vdW-DF run on rhombohedral CsNbCl6 (cesium hexachloroniobate(V)) (space group R-3m, no. 166), substitutional Zr on the Nb site, substitution level 1/4 finished: total spin moment per cell = 0.974 μ_B, maximum local spin moment = 0.118 μ_B
LDA run on AgAlTe2 (space group I-42d), Mo substituting for Al, 1 in 8 finished: total spin moment per cell = 1 μ_B, maximum local spin moment = 0.914 μ_B
r²SCAN+rVV10 run on orthorhombic SrCaPb (space group Pnma, no. 62), substitutional In on the Pb site, substitution level 1/8 finished: total spin moment per cell = 0.926 μ_B, maximum local spin moment = 0.229 μ_B
HSE06+D3(BJ) run on 2H-niobium disulfide (space group P6_3/mmc, no. 194), substitutional Gd on the Nb site, substitution level 1/8 (remark: doubtful) finished: total spin moment per cell = 3.344 μ_B
LDA+U run on trigonal UV2O6 (space group P-31m, no. 162), substitutional Ga on the vanadium site, substitution level 1/6 finished: total spin moment per cell = 10 μ_B, maximum local spin moment = 1.051 μ_B
MS2 run on tetragonal Al2CO (aluminum monoxycarbide) (space group I-42d, no. 122), substitutional F on the O site, substitution level 1/8 (remark: doubtful) finished: total spin moment per cell = 0.185 μ_B, maximum local spin moment = 0.004 μ_B
SOGGA11 run on β-B3Si, substitutional Fe on the Si site (site 1 of 2), substitution level 1/8 finished: total spin moment per cell = 2.008 μ_B, maximum local spin moment = 2.153 μ_B
DD-r²SCANH run on monoclinic Si (silicon) (space group C2/m, no. 12), neutral monovacancy (site 2 of 3), 54 atoms/cell (remark: doubtful) finished: total spin moment per cell = 2 μ_B